Q: What does r2SCAN+rVV10 give for a loss peak (mostly the O-H stretch of weakly hydrogen-bonded OH bonded to Si; the higher in wavenumber of 2 such) in the infrared difference spectrum (after less before, reacting groups only, field normal to the surface, 20 cm-1 line width) of the step Ru(chd)(CO)3 → Ru(chd)(CO)2* + CO (chd = 1,3-cyclohexadiene) on hydroxylated α-cristobalite SiO₂(101) (single silanols, 4.9 OH/nm²) (1.6 nm² surface cell) (remark: such values missed their lab check in r2SCAN+rVV10; the product may have lower forms)?
A: The harmonic vibrational frequency is 3780 cm⁻¹.